Simulation summary

- Si2Cl6 adsorbed on Si-terminated NbSi2(10-12) precovered with 13.7 F per nm², 1.53 nm² cell: RPBE//rev-vdW-DF2 (remark: the same calculation in rev-vdW-DF2 missed its lab check on clean surfaces; the surface itself rearranges; may include a further rebuilding of the surface) adsorption energy (negative if bound) 0.33 eV, change in adsorption energy from the clean surface (positive if weaker) -0.11 eV
- MoOCl4/Ge(100) adsorption system, bare p(2×2) substrate with buckled dimers, non-dissociative adsorption, θ = 0.78 nm⁻²: ωB97M-V//r2SCAN+rVV10 (remark: the same calculation in r2SCAN+rVV10 missed its lab check; at best metastable, as a reacted form is lower in r2SCAN+rVV10) adsorption energy (negative if bound) -3.82 eV
- Rh(hfac)(CO)2 adsorbed on Rh(111) precovered with 7.6 H per nm², 1.57 nm² cell, hfac: hexafluoroacetylacetonate: rev-vdW-DF2 (remark: this method missed its lab check on clean surfaces) adsorption energy (negative if bound) -3.07 eV, change in adsorption energy from the clean surface (positive if weaker) 0.31 eV
- Si3H8 adsorbed on Si-terminated CoSi2(111) precovered with 4.0 (Cp) per nm², 1.49 nm² cell: rev-vdW-DF2 (remark: this method missed its lab check on clean surfaces; the layer has a lower arrangement that the search missed) adsorption energy (negative if bound) -0.60 eV
- Al(CH3)3 on the Al-terminated (110) surface of γ-TiAl bearing 6.6 I atoms per nm², slab cell with a surface area of 1.37 nm²: RPBE//rev-vdW-DF2 (remark: the same calculation in rev-vdW-DF2 missed its lab check on clean surfaces; the surface itself rearranges; may include a further rebuilding of the surface) adsorption energy (negative if bound) 0.14 eV
- MoO2I2 adsorbed on Mo(321) with a precoverage of 12.6 NH nm⁻², slab cell with a surface area of 1.11 nm²: r2SCAN+rVV10//rev-vdW-DF2 (remark: the same calculation in rev-vdW-DF2 missed its lab check on clean surfaces; it may split as it lands) adsorption energy (negative if bound) -4.65 eV
- trisilylamine adsorbed on α-cristobalite SiO2(101) with 4.9 F per nm², non-dissociative adsorption, θ = 0.61 nm⁻²: r2SCAN+rVV10 (remark: not checked against measurements) adsorption energy (negative if bound) -0.41 eV
- SiH2(NEt2)2 adsorbed on Si(111), with one Cl on each top Si atom, non-dissociative adsorption, θ = 0.65 nm⁻²: r2SCAN+rVV10 (remark: not checked against measurements; the gap nearly closes, so it's sensitive to the cell and method) adsorption energy (negative if bound) -0.56 eV